Compound & Case & Method & Remark & Effective correlation energy U (charge +1) [eV] \\
\hline
an O vacancy near the interface of Al2O3 on In-terminated InP(001) & 3.3 Å into the amorphous Al2O3 from interface 2, the lower cation-terminated (001) face of InP against Al2O3, at a site bonded to 3 Al & r²SCAN & one site in one model; a nearby site is lower; a lower state of another sort isn't counted; includes a wider rearrangement of the stack; a lower structure may be missing; the same calculation in HSE06 missed its lab check & -0.89 \\